Simulation summary

crystal  space group  system  method  remark  result
TiCoNi2Ge2  P4mm, #99  -  PET-OMat-S (machine-learned potential)  doubtful: the cell is unstable against strain in DFT  elastic constant C44 24.80 GPa; ν_VRH 0.373; longitudinal acoustic velocity (polycrystalline average) 5.037 km s⁻¹; polycrystalline transverse sound velocity 2.269 km s⁻¹; θD from elastic constants 320.8 K
CuSnSb  P3m1, #156  -  SevenNet-l3i5 (machine-learned potential)  doubtful: it relaxed to a cell whose proportions differ from the given one's by over 8%  heat of formation 0.07 eV per atom
Hf2Ti3CN4  I4mm  -2% biaxial strain in the (110) plane  DFT-PBEsol  -  a-axis length 3.066 Å; c lattice constant 21.40 Å; D_calc 9.393 g/cm3; mean NN distance 2.075 Å; minimum first-shell distance around C 2.053 Å; first-shell C bond distance (max.) 2.198 Å
Ba5Sb2OS  P4/mmm, #123  -  r2SCAN0  -  calculated bandgap energy 1.95 eV
NaYSSe  R3m, #160  +4.5% [0001]/[1-100] shear strain  mBJ  -  median energy of optical transitions 6.470 eV
InNi5  P-62m, #189  -  DFT-PBEsol  -  magnetic moment per atom 0.22 μB per atom
HfSn2ZrS8  C2/m  -  PET-OMAD-S (machine-learned potential)  -  cell volume per atom 22.8 Å³/atom
Fe2Si  P-3m1, #164  -1.6% axial strain in the [0001] direction  LDA+SOC  -  calculated bandgap energy 0.00 eV
C8H10ClN3O  P-1, #2  -  rVV10  without LO-TO splitting  highest optical phonon frequency at Γ 3437 1/cm
LiBa2CuAs2  P-6m2, #187  -  DFT-PBEsol  -  electron effective mass m* 0.63 m0
M-carbon (C)  C2/m, #12  -  GFN1-xTB (tight binding)  -  lowest zone-center optical phonon frequency (negative if imaginary) 467.0 1/cm
CrZrN2  C2/m, #12  parallel (FM) spin order  hybrid DFT (HSE06)  -  calculated bandgap energy 0.00 eV
ordered Ga0.5Al0.5P0.5As0.5  P3m1, #156  biaxially strained by +1.5% in the (0001) plane  DFT-PBEsol  -  a-axis length 3.981 Å; c lattice constant 6.414 Å; D_calc 3.822 g/cm3; mean NN distance 2.401 Å; minimum first-shell distance around Al 2.409 Å; first-shell Al bond distance (max.) 2.471 Å
PtCu3  Pm-3m  +3% uniaxial strain along [110], other dimensions held  hybrid DFT (HSE06)  -  electronic density of states near the Fermi level (within about 0.2 eV) 0.248 states/eV per atom; E(ε) − E(0) 8.560 meV atom⁻¹; σ_uniaxial (tensile > 0) 6.780 GPa
In2VF6  C2/m, #12  AFM stacking of FM (010) layers  BLYP  doubtful: it includes the strain energy of another functional's geometry  total energy referenced to the ferromagnetically initialised calculation -9.11 meV per V atom
ordered Rb0.5K0.5P3  P4/mcc, #124  -  B3LYP  -  calculated bandgap energy 2.13 eV
ordered Mo0.5W0.5O3  P4mm, #99  -  DFT (r2SCAN)  -  cell volume per atom 14.1 Å³/atom
LiZn2AlO4  I-42m  -  DFT-PBEsol  -  D_calc 4.335 g/cm3; mean NN distance 1.853 Å; a-axis length 4.494 Å; c lattice constant 8.673 Å; mean bond length between the Al site and its 4 nearest neighbours 1.779 Å
ordered Sb0.5P0.5As2Al2  Imm2, #44  under an applied pressure of 6 GPa  DFT (r2SCAN)  -  cell volume per atom 22.5 Å³/atom
Al2SSeTe  Cm  -  vdW-DF2  -  lowest zone-center optical phonon frequency (negative if imaginary) 58.74 1/cm
Hf3Zr2C4N  R3m, #160  -  AM05  doubtful: it includes the strain energy of another functional's geometry  heat of formation -1.24 eV per atom
MgTi2TaO6  R3, #146  under biaxial strain of +1.6% in the (0001) plane, other dimensions fixed  DFT-PBEsol  -  E(ε) − E(0) 7.211 meV atom⁻¹; average in-plane normal stress (+ tensile, − compressive) 7.107 GPa
tetragonal β-Bi2O3  -  under biaxial strain of +1% in the (001) plane, other dimensions fixed  SCAN  -  hole effective mass mh* harmonically averaged over directions 2.065 m0
Cd2Zn4STe2Se3  Cm, #8  under biaxial strain of -3% in the (001) plane, other dimensions fixed  Stillinger-Weber (force field)  -  E(ε) − E(0) 25.20 meV atom⁻¹; average in-plane normal stress (+ tensile, − compressive) -5.600 GPa